Task: estimate the transition-state theory on r2SCAN+rVV10 result for the reaction O-H* + Si2Cl6 → O-Si(SiCl3)Cl2* + HCl (first ligand exchange; SiCl3 = trichlorosilyl) on amorphous SiO₂ surface bearing 4.1 OH groups per nm² (1.45 nm² slab cell) (remark: this method missed its lab check on barriers; one patch of a glass that a learned potential made).
Answer: log10 of the rate in s⁻¹ per unoccupied site for gas-phase reactant at 1 Torr crossing the barrier at 100 °C -2.5, log10 of the rate in s⁻¹ per unoccupied site for gas-phase reactant at 1 Torr crossing the barrier at 200 °C -2.2, log10 of the rate in s⁻¹ per unoccupied site for gas-phase reactant at 1 Torr crossing the barrier at 300 °C -1.9, log10 of the rate in s⁻¹ per unoccupied site for gas-phase reactant at 1 Torr crossing the barrier at 400 °C -1.7, log10 of the rate coefficient in s⁻¹ for crossing the barrier out of the adsorbed state at 100 °C 0.1 and log10 of the rate coefficient in s⁻¹ for crossing the barrier out of the adsorbed state at 200 °C 2.5

Q: What does DFT (r2SCAN) give for interstitial H in amorphous In-Ga-Zn oxide (In:Ga:Zn = 1:2:1) (171-atom sample no. 6) (remark: a learned potential made the glass; the activation energy is too high, to judge by measurements)?
A: The long-range migration barrier from the lowest-energy site, charge state +1 is 1.32 eV.